## diffusion of Fe along the fcc Cu Σ5 (310)[001] symmetric tilt GB
RPBE results
remark: the same calculation in r2SCAN missed its lab check
relative energy of substitutional Fe, referenced to the most stable Fe state there: 0.00 eV
relative energy of the substitutional Fe–vacancy pair on Cu sites, referenced to the most stable Fe state there: 0.58 eV
energy penalty for Fe as an interstitial or interstitialcy relative to its most stable state there: 0.28 eV